When holes in RbCuC2 (#131) is calculated with r²SCAN + SOC, the S (600 K, doping 1e+18 cm⁻³) is 814 μV/K, the S (600 K, doping 1e+19 cm⁻³) is 616 μV/K, the S (600 K, doping 1e+20 cm⁻³) is 417 μV/K and the S (600 K, doping 1e+21 cm⁻³) is 219 μV/K. When holes in IrSbTe (#198) is calculated with r²SCAN + SOC (remark: The undoped crystal's own electrons and holes change the coefficient by 10 μV/K or more up to 10¹⁸ per cm³ at 900 K, and the second set's often at heavier doping and lower temperature too. Those values hang on the gap, and on giving electrons and holes the same relaxation time. r2SCAN usually makes a gap too narrow. HSE06 gives these bands a gap of 1.22 eV), the S (900 K, doping 1e+18 cm⁻³) is 464 μV/K, the S (900 K, doping 1e+19 cm⁻³) is 526 μV/K, the S (900 K, doping 1e+20 cm⁻³) is 336 μV/K and the S (900 K, doping 1e+21 cm⁻³) is 149 μV/K. When electron transport in Ta3S2 (#39) is calculated with HSE06 + SOC, the S (600 K, doping 1e+18 cm⁻³) is 5 μV/K, the S (600 K, doping 1e+19 cm⁻³) is -1 μV/K, the S (600 K, doping 1e+20 cm⁻³) is -51 μV/K and the S (600 K, doping 1e+21 cm⁻³) is -31 μV/K. We ran r²SCAN+rVV10 on cubic CsK2Sb and found that its single-axis rms displacement u_rms (Cs, 298 K) is 0.214 Å, its single-axis rms displacement u_rms (K, 298 K) is 0.177 Å and its single-axis rms displacement u_rms (Sb, 298 K) is 0.139 Å. We ran r²SCAN + SOC on electron transport in K2NiAs2 (#63) (remark: The undoped crystal's own electrons and holes change the coefficient by 10 μV/K or more up to 10¹⁸ per cm³ at 300 K, up to 10¹⁹ at 600 K and up to 10²⁰ at 900 K, and the second set's often at heavier doping and lower temperature too. Those values hang on the gap, and on giving electrons and holes the same relaxation time. r2SCAN usually makes a gap too narrow. HSE06 gives these bands a gap of 1.41 eV) and found that its (PF/τ)_max (300 K) is 17 ×10¹⁰ W/(m K² s), its (PF/τ)_max (600 K) is 47 ×10¹⁰ W/(m K² s) and its (PF/τ)_max (900 K) is 68 ×10¹⁰ W/(m K² s). When electrons in H-LaBO3 (P21/m) is calculated with HSE06 + SOC, the (PF/τ)_max (300 K) is 13 ×10¹⁰ W/(m K² s), the (PF/τ)_max (600 K) is 26 ×10¹⁰ W/(m K² s) and the (PF/τ)_max (900 K) is 37 ×10¹⁰ W/(m K² s). When SrLaAsSe (R3m) is calculated with r²SCAN+rVV10, the Sr-projected mean phonon frequency is 116 1/cm, the La-projected mean phonon frequency is 109 1/cm, the As-projected mean phonon frequency is 142 1/cm and the Se-projected mean phonon frequency is 120 1/cm. When electron transport in fergusonite LuNbO4 (#15) is calculated with HSE06 + SOC, the (PF/τ)_max (300 K) is 21 ×10¹⁰ W/(m K² s), the (PF/τ)_max (600 K) is 39 ×10¹⁰ W/(m K² s) and the (PF/τ)_max (900 K) is 42 ×10¹⁰ W/(m K² s). We ran PBEsol + SOC on Sr3Ir4Sn4 (#217) and found that its (1/ρ)(dρ/dT) at 300 K is 0.35 % per K, its ρ(77 K) is 27 μΩ cm, its 300 K resistivity of a 8 nm line along the most conductive of the three axes is 200 μΩ cm, its current-weighted MFP at 300 K is 3.8 nm, its Drude scattering time τ at 300 K is 9.0 fs and its carrier thermal conductivity at 300 K according to the Wiedemann–Franz law is 5.3 W/m-K. We ran r2SCAN on Mn4Al3 (C2/m) and found that its average on-site force constant of Mn is 110 N/m and its average on-site force constant of Al is 114 N/m. We ran HSE06 + SOC on electron transport in Pb3ZrTi2O9 (#8) and found that its S (600 K, doping 1e+18 cm⁻³) is -681 μV/K, its S (600 K, doping 1e+19 cm⁻³) is -483 μV/K, its S (600 K, doping 1e+20 cm⁻³) is -290 μV/K and its S (600 K, doping 1e+21 cm⁻³) is -110 μV/K. We ran r²SCAN + SOC on electron transport in alpha-CsHF2 and found that its S (600 K, doping 1e+18 cm⁻³) is -501 μV/K, its S (600 K, doping 1e+19 cm⁻³) is -305 μV/K and its S (600 K, doping 1e+20 cm⁻³) is -129 μV/K.